Within r2SCAN+rVV10, a surface Ir atom (bonded to 9 Ir, and to O of the adsorbate; 1.2 Å below the adsorbate-free surface's top heavy atom) beside intact adsorbed H2O on (111) surface of iridium with 25% of its fcc hollows occupied by oxygen in a 2×2 superstructure (coverage = 0.98/nm2) is found to have a d_min(Ir–Ir) of 2.69 angstrom, an upper end of the Ir–Ir bond-length range of 2.73 angstrom and an Ir–O bond length to the adsorbate of 2.23 angstrom.